Compound & Space group & Theory & Atomic volume [Å³ per atom] \\
\hline
La₆RhCo intermetallic & R3̄, No. 148 & PBEsol & 32 \\
La₄B₂O₅ & C2/m, No. 12 & SevenNet-l3i5 (machine-learned potential) & 15 \\
CrRh₂ intermetallic & P6₃/mmc, No. 194 & r2SCAN+rVV10 & 13 \\
BeAg2SnTe4 & I-4 & PBEsol & 29 \\